Computed values

(201)-oriented Hf₂Cr₂C₃ surface (#12)
functional: r²SCAN
WF: 3.98 eV

Ga₂₈Al₃SbO₄₈ (#1)
functional: HSE
theoretical band gap Eg: 2.02 eV

SrNb2O4 (Pbcm)
functional: r²SCAN
surface oxygen vacancy formation energy: 5.46 eV

Fe3Al (Fm-3m)
functional: r²SCAN
magnetization M: 1.86 μB per atom
experiment: saturation moment per atom = 1.3 μB

(101̄1)-oriented Sr₂Mg₇ surface (#166)
functional: r²SCAN
surface formation energy: 0.68 J/m²

zinc-blende HgSe (F-43m)
functional: r2SCAN+rVV10
calculated density: 8.00 g/cm³
energy relative to competing phases: 24 meV atom⁻¹
crystal binding energy relative to isolated atoms: 1.93 eV atom⁻¹
Fermi-level density of states: 0.01 per eV per atom
experiment: density = 8.239 g/cm³ (tiemannite, X-ray), cohesive energy = 344 kJ/mol (heats of formation)

Ca2MgPd2 (Immm), (112) surface
functional: RPA, on RPBE's structures
E_ads(H) from the RPA: -0.39 eV
adsorption energy of CO in the random phase approximation: -0.43 eV
ΔE_H* − ΔE_CO* at the RPA level: 0.04 eV

Ba₃VO₅ (#130)
functional: r2SCAN+U
remark: the magnetic order is undecided
magnetization M: 0.00 μB per atom

BaZnGa (#44)
functional: r2SCAN+rVV10
magnetization M: 0.00 μB per atom

MgCdZn₂Te₄ (#82)
functional: G0W0 with spin-orbit coupling
theoretical band gap Eg: 2.42 eV

ZnMn₂WO₆ (#146), neutral missing oxygen atom (v_{O}), oxygen-rich environment
functional: r²SCAN
E_form: 4.59 eV

BaZnO₂ (#152)
functional: r²SCAN
calculated density: 5.79 g/cm³
energy relative to competing phases: -11 meV atom⁻¹
crystal binding energy relative to isolated atoms: 4.54 eV atom⁻¹

Sr₂Ca₂Bi₂S (#139)
functional: r2SCAN+rVV10
formation energy: -1.50 eV atom⁻¹

Cd₂Sn₂SbAs₃ (#5), chromium incorporated on the tin sublattice (Cr_{Sn})
functional: the study of a defect (r2SCAN+rVV10, against HSE06's band edges)
energy of formation of the defect with the Fermi energy at the gap centre, in the growth limit that favours it: 1.47 eV
ΔHf of the defect at EF = E_VBM + Eg/2 on its energetically preferred site, in its most favorable growth limit: 1.47 eV

(110)-oriented MgGa₂SnN₄ surface (#31), against: water
functional: band alignment in G0W0 (on r2SCAN's bands)
remark: about 0.6 eV more on a face of like energy
G0W0 ionization potential: 6.57 eV
depth of the G0W0 quasiparticle conduction band edge below the vacuum level: 3.70 eV
depth of the G₀W₀ valence band maximum below the water oxidation level at pH 7: 1.32 eV

layered perovskite Sr₂TiO₄
functional: the study of doping limits (r2SCAN, against HSE06's band edges)
n-type doping limit (E_CBM − EF): -1.49 eV
E_pin(p-type) − E_VBM: 0.93 eV